Formula	Space group	System	Method	Remark	Result
orthorhombic Cd₂Mg₃O₆Zn	Amm2	-	r²SCAN+rVV10	without LO-TO splitting	highest zone-center phonon 595 cm⁻¹
ScPt2Zn	I4/mmm	-0.75% uniaxial strain along [100]	HSE06	without LO-TO splitting	highest zone-center phonon 274 cm⁻¹
orthorhombic CsInNbTe₄Tl	I222	-	LAK	doubtful: it includes the strain energy of another functional's geometry	formation energy -0.61 eV per atom
Cr3Si-type AlMo₃	-	-	MACE-MPA-0 (machine-learned potential)	-	formation energy -0.24 eV per atom
TiPtS2Se2	Cm	-	rev-vdW-DF2	-	volume 20.2 Å³ per atom
tetragonal ordered Hf₀.₅Zr₁.₅Hg	P4mm	-	optB88-vdW	-	formation energy -0.28 eV per atom
Ca2Pd4SiGeBi2	Amm2	-	PBEsol	-	lowest optical phonon at the zone centre (negative if imaginary) -34.19 cm⁻¹
hexagonal AlBTa₂	P6₃/mmc	-	PBEsol	-	calculated band gap 0.00 eV
LaPt2Al2B	P4/mmm	-	MS-PBEl	-	volume 17.5 Å³ per atom
rhombohedral ClFILa	R3m	-	SG4	-	calculated band gap 2.82 eV
cubic Cu₂GaTi	Fm-3m	-	r²SCAN-L	-	formation energy -0.23 eV per atom
rhombohedral ordered In₀.₄Al₀.₆As₀.₄Sb₀.₆	R3m	-	r²SCANh	-	calculated band gap 1.08 eV
rhombohedral CaPSY	R3m	-	LDA	-	calculated smallest direct gap 0.893 eV
orthorhombic Ir₅Pt	Cmmm	+2% (001) biaxial strain	PET-MAD-S 1.6 (machine-learned potential)	-	energy relative to the unstrained cell 16.87 meV/atom; mean in-plane stress, positive in tension 9.101 GPa
triclinic AuF₆Zr	P-1	-	rVV10	-	lowest optical phonon at the zone centre (negative if imaginary) 23.12 cm⁻¹
rhombohedral magnesium cyanamide	R-3m	+2% (0001) biaxial strain	PBEsol	-	static dielectric constant 8.7